At the r2SCAN+rVV10 level, polar orthorhombic (Pca21) Hf0.5Zr0.5O2 with Gd on 3.12% of the cation sites, Sc on 3.12% of the cation sites and compensating vacancies on 1.56% of the O sites (stress-free, one quasi-random Hf15Zr15GdScO63 cell, uniform polarization reversal through the tetragonal structure) shows a mean travel of the anions relative to the cations of 0.527 Å and an effective charge of an anion over its travel of -1.96 e. At the r2SCAN+rVV10 level, polar o-ZrO2 with 3.12% of the cations replaced by Ca and 1.56% of the O sites left vacant as compensation ((001) layer under equibiaxial strain of -2%, one Zr31CaO63 special quasi-random cell, domain-wall-free polarization reversal through the tetragonal phase) shows a mean travel of the anions relative to the cations of 0.559 Å and an effective charge of an anion over its travel of -2.05 e. According to r2SCAN+rVV10, wurtzite AlN with Zn on 4.17% of the cation sites and Hf on 4.17% of the cation sites (stress-free, one quasi-random Al44Zn2Hf2N48 cell, uniform polarization reversal through the layered hexagonal structure) has a mean travel of the anions relative to the cations of 1.171 Å and an effective charge of an anion over its travel of -2.97 e. At the r2SCAN+rVV10 level, Ge-doped polar orthorhombic (Pca2_1) Hf0.5Zr0.5O2 with Ge on 3.12% of the cation sites and uncompensated vacancies on 1.56% of the O sites (zero external stress, single Zr16Hf15GeO63 SQS cell, concerted ferroelectric switching via tetragonal geometry) shows a mean travel of the anions relative to the cations of 0.513 Å and an effective charge of an anion over its travel of -2.00 e. According to r2SCAN+rVV10, polar orthorhombic (Pca21) HfO2 with Ba on 3.12% of the cation sites and compensating vacancies on 1.56% of the O sites ((001) film at +1% biaxial strain, one quasi-random Hf31BaO63 cell, uniform polarization reversal with the polar and spacer layers swapping roles) has a mean travel of the anions relative to the cations of 0.517 Å and an effective charge of an anion over its travel of -1.91 e. At the r2SCAN+rVV10 level, Ge-doped polar orthorhombic ZrO2 (Pca2₁) with Ge on 6.25% of cation sites ((001) layer under equibiaxial strain of -2%, one Zr30Ge2O64 special quasi-random cell, domain-wall-free polarization reversal through the tetragonal phase) shows a mean travel of the anions relative to the cations of 0.527 Å and an effective charge of an anion over its travel of -2.01 e. According to r2SCAN+rVV10, polar o-ZrO2 with 9.38% of the cations replaced by Mg and 4.69% of the O sites left vacant as compensation (zero external stress, single Zr29Mg3O61 SQS cell, concerted ferroelectric switching via tetragonal geometry) (remark: a more distorted form of the stress-free polar phase is lower) has a mean travel of the anions relative to the cations of 0.431 Å and an effective charge of an anion over its travel of -2.01 e. According to r2SCAN+rVV10, wurtzite GaN with Mg on 25% of the cation sites and Zr on 25% of the cation sites (stress-free, one quasi-random Ga24Mg12Zr12N48 cell, uniform polarization reversal through the layered hexagonal structure) has a mean travel of the anions relative to the cations of 1.110 Å and an effective charge of an anion over its travel of -3.01 e. According to r2SCAN+rVV10, polar o-ZrO2 with 6.25% of the cations replaced by Y and 1.56% of the O sites left vacant as compensation (stress-free cell, one SQS of composition Zr30Y2O63, uniform +P to -P reversal, polar ↔ spacer layers) has a mean travel of the anions relative to the cations of 0.523 Å and an effective charge of an anion over its travel of -1.97 e. At the r2SCAN+rVV10 level, polar orthorhombic ZrO2 whose cation sites are 6.25% Gd and 3.12% Ti, with 1.56% of the O sites vacant to compensate (stress-free cell, one SQS of composition Zr29Gd2TiO63, uniform +P to -P reversal, polar ↔ spacer layers) shows a mean travel of the anions relative to the cations of 0.516 Å and an effective charge of an anion over its travel of -1.97 e. According to r2SCAN+rVV10, polar orthorhombic HfO2 whose cation sites are 12.5% Al and 6.25% Ti, with 3.12% of the O sites vacant to compensate (zero external stress, single Hf26Al4Ti2O62 SQS cell, concerted ferroelectric switching via tetragonal geometry) (remark: the polar phase is strongly distorted; includes an atom's hop to another site; the tetragonal structure is distorted) has a mean travel of the anions relative to the cations of 0.350 Å and an effective charge of an anion over its travel of -1.92 e. According to r2SCAN+rVV10, wurtzite-type AlN with lutetium substituted on 16.7% of the cation sites (biaxially strained (-1%) (0001) film, single Al40Lu8N48 SQS, coherent polarization reversal through the layered hexagonal phase) has a mean travel of the anions relative to the cations of 1.193 Å and an effective charge of an anion over its travel of -2.96 e. At the r2SCAN+rVV10 level, polar orthorhombic Hf0.5Zr0.5O2 whose cation sites are 6.25% La and 3.12% Ti, with 1.56% of the O sites vacant to compensate (zero external stress, single Zr15Hf14La2TiO63 SQS cell, concerted ferroelectric switching via tetragonal geometry) shows a mean travel of the anions relative to the cations of 0.521 Å and an effective charge of an anion over its travel of -1.96 e. At the r2SCAN+rVV10 level, polar orthorhombic HfO2 whose cation sites are 6.25% Al and 6.25% Y, with 3.12% of the O sites vacant to compensate (stress-free cell, one SQS of composition Hf28Al2Y2O62, uniform +P to -P reversal, polar ↔ spacer layers) (remark: the polar phase is strongly distorted) shows a mean travel of the anions relative to the cations of 0.365 Å and an effective charge of an anion over its travel of -1.97 e. According to r2SCAN+rVV10, polar o-Hf0.5Zr0.5O2 with 12.5% of the cations replaced by Gd and 3.12% of the O sites left vacant as compensation (0 GPa, one Hf14Zr14Gd4O62 quasirandom supercell, spatially uniform +P to −P switching, cross-plane oxygen motion through Pbcm) has a mean travel of the anions relative to the cations of 0.770 Å and an effective charge of an anion over its travel of -2.01 e. At the r2SCAN+rVV10 level, polar orthorhombic ZrO2 (space group Pca2₁) ((111) film, +3% biaxial strain, homogeneous switching via the tetragonal phase) (remark: the tetragonal structure is no minimum here, so the path may pass by others) shows a mean travel of the anions relative to the cations of 0.478 Å and an effective charge of an anion over its travel of -1.95 e.